amorphous In-Ga-Zn oxide (In:Ga:Zn = 2:1:1), Ga atom (bonded to 5 O at 1.85 to 2.28 Å), defect-free, quenched sample 4 by r2SCAN with semicore states (remark: such values missed their lab check; a learned potential made the glass) => quadrupole coupling C_Q of ⁷¹Ga 25.7 MHz
pristine W(110), AlCl3 adsorbed on a full inhibitor layer of (dimethylamino)trimethylsilane (bound by SiMe3(NMe2) → SiC5H14N* + ½ H2; 2.0 per nm²), surface cell area 1.48 nm², p = 10 Pa by transition-state theory on r2SCAN+rVV10 (remark: not checked against measurements; with estimated vibrations) => log10 of the equilibrium fractional coverage by the intact molecule, ignoring reactions (250 °C) -0.2
a-InGaZnO (In:Ga:Zn = 5:1:6), Zn atom (bonded to 4 O at 1.91 to 2.34 Å), no defects, quench #2 by HSE06 on r2SCAN geometries (remark: such values missed their lab check; a learned potential made the glass) => quadrupole coupling C_Q of ⁶⁷Zn 31.8 MHz
cerium-doped HfO2 in the polar Pca2_1 phase, Ce on 6.25% of cation sites, Hf30Ce2O64 SQS supercell, one configuration, matched to the polar phase's (111) plane at -3% biaxial strain, own lowest-energy orientation by r²SCAN (remark: not checked against measurements) => energy relative to the polar Pca21 film -0.9 meV per formula unit
In on Se's site in free-standing monolayer InSe by HSE (remark: the same atoms are lower as another defect; such values missed their lab check) => transition level above valence band (+1/0) 0.65 eV, transition level below conduction band (+1/0) 1.62 eV, transition level relative to the vacuum level (+1/0) -5.78 eV
gas-phase dissociation BMe2(AsH3) → BMe2 + AsH3 by PBE0-D3(BJ)//ωB97X-D3(BJ) (remark: not checked against measurements; the neutral has a lower form) => bond dissociation energy at 0 K 0.62 eV
a-InGaZnO (In:Ga:Zn = 1:3:6), O atom (bonded to 1 In, 1 Ga and 1 Zn; 3.67 Å from the defect) at interstitial H (charge -1; as a hydroxyl; nearest metals Ga at 2.3 Å, Zn at 2.4 Å, Zn at 2.5 Å, Zn at 2.6 Å and Zn at 2.6 Å) by LAK on r2SCAN geometries (remark: such values missed their lab check; a learned potential made the glass; metals trap two of the electrons, and in HSE06 such forms are almost never as stable as charge +1; includes a lasting rearrangement of the glass) => quadrupole coupling C_Q of ¹⁷O 4.11 MHz
bare amorphous HfO2, etch step HBr(g) → Br (on 1 Hf) + H (on 1 O) (HBr splitting its H-Br bond, starting over Hf and O), 1.19 nm² cell by HSE06-D3(BJ)//r2SCAN+rVV10 (remark: not checked against measurements; one patch of a glass that a learned potential made) => adsorption energy before reaction (negative if bound) -0.51 eV, reaction energy (from the separated reactants to the product) -2.36 eV
gas-phase ion-pair formation e⁻ + MeCN → CH2CN⁺ + H⁻ + e⁻, parent molecule: acetonitrile by ωB97M-V//ωB97X-D3(BJ) (remark: not checked against measurements) => thermochemical threshold energy at 0 K 13.52 eV
cleavage of hydrogen from surface-bound CH3CN, with CH2CN and H both staying adsorbed, on CoSi2(111) terminated by silicon by harmonic transition-state theory on r2SCAN+rVV10//rev-vdW-DF2 (remark: the same calculation in rev-vdW-DF2 missed its lab check on barriers) => log10 of the forward rate constant in s⁻¹ (200 °C) -2.1, log10 of the forward rate constant in s⁻¹ (300 °C) 0.5, log10 of the forward rate constant in s⁻¹ (400 °C) 2.4, log10 of the backward rate constant in s⁻¹ (300 °C, per site at unit coverages) 3.1, log10 of the reaction probability per collision from the gas (300 °C) -4.0
appearance of Br⁺ from gaseous SnCl2Br under electron impact (co-products: SnCl2 + 2 e⁻) by PBE0-D3(BJ)//ωB97X-D3(BJ) (remark: not checked against measurements) => thermochemical threshold energy at 0 K 13.19 eV
silicon, substitutional B next to substitutional Te, charge 0, Cs but nearly C3v symmetry, local vibrational mode: the highest of 2 by RPBE at r2SCAN's lattice => harmonic wavenumber (64-site cell, one k-point) 663 cm-1
gas-phase reaction [In(vinyl)3]2 → 2 In(vinyl)3 by PBE0-D3(BJ) (remark: not checked against measurements) => dissociation enthalpy at 298 K 80.5 kJ/mol, reaction entropy at 298 K and 1 bar 189 J/(mol K)
the gas-phase reaction Ba(tfac)2 → Ba(tfac) + tfac, tfac: trifluoroacetylacetonato by a collision-limit estimate on ωB97M-V//PBE0-D3(BJ) (remark: not checked against measurements) => log10 of an upper bound on the high-pressure rate constant in s⁻¹ (200 °C) -35.2, log10 of an upper bound on the high-pressure rate constant in s⁻¹ (300 °C) -25.5, log10 of an upper bound on the high-pressure rate constant in s⁻¹ (400 °C) -18.7
cubic copper (space group Fm-3m, cubic), Ru_Cu + H_i defect complex, 1.73 Å pair in a 108-site cell, 4 host atoms common to both first shells, H–Cu coordination number 5 by r²SCAN => shortest H-Cu distance 1.87 Å
a-Ga-Zn-O (cation ratio Ga:Zn = 5:1), Zn atom (bonded to 5 O; to 4 O without the defect; 3.48 Å from the defect) at interstitial H (charge -1; as a hydroxyl; nearest metals Ga at 2.5 Å, Ga at 2.6 Å, Ga at 2.6 Å, Ga at 2.7 Å and Ga at 2.8 Å) by r²SCAN (remark: such values missed their lab check; a learned potential made the glass; metals trap two of the electrons, and in HSE06 such forms are almost never as stable as charge +1) => quadrupole coupling C_Q of ⁶⁷Zn 15.0 MHz, field-gradient asymmetry η 0.22
titanium-doped Hf0.5Zr0.5O2 in the polar Pca2_1 phase, Ti on 18.8% of cation sites, zero pressure, one Hf13Zr13Ti6O64 SQS by GGA-PBEsol (remark: not checked against measurements) => lattice constant a 5.222 Å, lattice constant b 4.973 Å, lattice constant c 5.013 Å
a-InGaZnO (In:Ga:Zn = 1:1:4), O atom (bonded to 1 In and 3 Zn; 3.37 Å from the defect) at an O vacancy (charge +2; the missing O was bonded to 1 In and 3 Zn; nearest metals In at 1.6 Å, Zn at 2.5 Å, Zn at 2.5 Å, Zn at 2.7 Å and Ga at 3.0 Å) by LAK on r2SCAN geometries (remark: such values missed their lab check; a learned potential made the glass) => quadrupole coupling C_Q of ¹⁷O 3.29 MHz
OSG (SiCOH) with a Si-CH2-Si to Si-O-Si ratio of 1:3 (Si32C16O48H32 cell), one Ne atom, most stable site in a single supercell, center 2.53 Å from the nearest unperturbed host atom, shortest guest–host distance d(Ne–H) = 2.58 Å by PBE0-D3(BJ) on r2SCAN+rVV10 geometries (remark: not checked against measurements; the glass is a bond-switching model) => solution energy (from the free gas, negative if bound) -0.08 eV
anatase TiO2 with 4 Ta for Ti and 1 Ti vacancy in 12 formula units, lowest arrangement found, stress-free, space group P1, the ideal anatase cell's axes a ≤ b by LDA (remark: not checked against measurements) => lattice constant a 3.805 Å, lattice constant b 3.828 Å, lattice constant c 9.444 Å, volume per formula unit 34.39 Å³, largest deviation of a cell angle from 90° 0.2 degrees
a-InGaZnO (In:Ga:Zn = 1:4:1), O atom (bonded to 2 Ga and 1 Zn at 1.83 to 1.98 Å), no defects, quench #2 by r2SCAN with semicore states (remark: such values missed their lab check; a learned potential made the glass) => quadrupole coupling C_Q of ¹⁷O -5.82 MHz
amorphous InGaZnO4 with an amorphous HfO2 overlayer, O atom (bonded to 1 Zn at 2.01 Å, 1 In at 2.06 Å and 2 Hf at 2.23 to 2.58 Å; 0.5 Å into the amorphous InGaZnO4 from the interface) in a stack by PBEsol ΔSCF on HSE06 geometries (remark: atoms' shifts narrowly missed their lab check; one small model of the interface) => core-level O 1s binding-energy shift (relative to the mean line inside the amorphous InGaZnO4) -0.61 eV, initial-state part of the O 1s shift (relative to the mean line inside the amorphous InGaZnO4) -0.49 eV, final-state (screening) part of the O 1s shift (relative to the mean line inside the amorphous InGaZnO4) -0.12 eV
gallium nitride, Na at the Ga position, most stable geometry for each charge state by HSE (remark: not checked against measurements) => change in formation energy at a hydrostatic volume change of -1.5% (charge 0) 165 meV, change in formation energy at a hydrostatic volume change of +1.5% (charge 0) -167 meV, change in formation energy at -2% biaxial strain in the (001) plane (charge 0) 281 meV, change in formation energy at +2% biaxial strain in the (001) plane (charge 0) -366 meV, change in formation energy at -1% strain under uniaxial stress along [100] in the most favourable orientation (charge 0) 51 meV, change in formation energy at +1% strain under uniaxial stress along [100] in the most favourable orientation (charge 0) -61 meV
a-InGaZnO4 obtained at a quenching rate of 270 K ps⁻¹, In atom (bonded to 6 O; 3.89 Å from the defect) at an O vacancy (charge 0; the missing O was bonded to 2 In and 1 Ga; nearest metals In at 1.7 Å, In at 2.1 Å, Ga at 2.4 Å, Ga at 3.1 Å and Ga at 3.4 Å) by LAK on r2SCAN geometries (remark: such values missed their lab check, which had only other elements; a learned potential made the glass; the structure isn't a minimum in HSE06) => quadrupole coupling C_Q of ¹¹⁵In -207 MHz